Simulation summary

With rev-vdW-DF2, we obtain for the reaction Si(CH3)2(CHCH2)* → Si(CH3)(CHCH2)* + CH3* on Al/Cu-terminated θ-CuAl2(101) a length of the breaking Si-C bond in the transition state of 2.69 Å, a ν_imag of the transition state (magnitude, slab frozen) of 124 cm⁻¹, a net atomic Bader charges summed over the adsorbate in the transition state of -1.62 e and a ZPE(TS) − ZPE(reactant state) of -0.06 eV.